When a tungsten monovacancy (VW) in 2H-WSe₂ (2H polytype, at the measured lattice, charge 0, atom: W with 6 Se at 2.44 to 2.56 Å, 3.3 Å from the defect) is calculated with HSE06 ΔSCF on r²SCAN geometries (remark: such values missed their lab check, which had only other elements; the ground state's spin is unsure), the ΔEB(W 4f) relative to the perfect crystal is 0.22 eV.
We ran LAK ΔSCF on r²SCAN geometries on a W atom (bonded to 1 H at 1.86 Å, 2 O at 2.16 to 2.17 Å and 6 W at 2.66 to 3.41 Å; bonded to the added H; in the electrode's outer plane that the polarization points towards) at interstitial H (0.4 Å outside the electrode's outer plane that the polarization points towards) in a stack of orthorhombic Hf₀.₅Zr₀.₅O₂ MIM structure (W(001) electrodes, O excess of 6.0 atoms/nm²) (remark: atoms' shifts narrowly missed their lab check; one small model of the interface; the stack has a lower, rebuilt form) and found that its W 4f chemical shift relative to the same atom in the absence of the defect is -0.06 eV.
We ran r²SCAN ΔSCF on a tungsten divacancy (VW–VW) in 2H-WS₂ (P6₃/mmc) (2H polytype, at the measured lattice, charge 0, atom: W with 7 S at 2.39 to 2.83 Å, 2.8 Å from the defect) (remark: such values missed their lab check, which had only other elements) and found that its ΔEB(W 4f) relative to the perfect crystal is 0.31 eV, its initial-state term of ΔEB(W 4f) (defective minus perfect crystal) is 0.36 eV and its core-hole screening component of the tungsten 4f XPS chemical shift vs. the defect-free crystal is -0.05 eV.
We ran PBEsol ΔSCF on r²SCAN geometries on a W atom (bonded to 1 N at 1.97 Å, 1 O at 2.09 Å and 8 W at 2.75 to 3.29 Å; bonded to the added N; in the electrode's outer plane) at interstitial N (1.7 Å into the monoclinic HfO2(010) from the electrode's outer plane) in a stack of (010)-oriented monoclinic HfO₂ between (110)-oriented tungsten electrodes with an additional 5.6 oxygen atoms per square nanometre (remark: atoms' shifts narrowly missed their lab check; one small model of the interface; atoms move off their sites) and found that its W 4f chemical shift relative to the same atom in the absence of the defect is 0.37 eV, its initial-state component of the W 4f CLS vs. the same atom in the defect-free cell is 0.32 eV and its final-state contribution to the W 4f core-level shift relative to the same atom without the defect is 0.05 eV.
When tungsten at the indium position (WIn) in InGaZnO₄ (P2/m) (Ga and Zn ordered in rows, charge +3, on the In site with 6 O at 2.15 to 2.21 Å, atom: W with 6 O at 1.87 to 2.04 Å, part of the defect) is calculated with PBEsol ΔSCF on r²SCAN geometries (remark: such values missed their lab check, which had only other elements; less sure, as charge may have moved towards the hole), the W 4f core-level shift with respect to W_Ga in the +3 charge state is -0.39 eV.